When LaIrSn [P-62m] (element: Ir) is calculated with r²SCAN, with a core hole, the average Ir 4f7/2 binding energy (core-hole method) is 59.47 eV and the range of Ir 4f7/2 core-level binding energies across sites is 0.41 eV.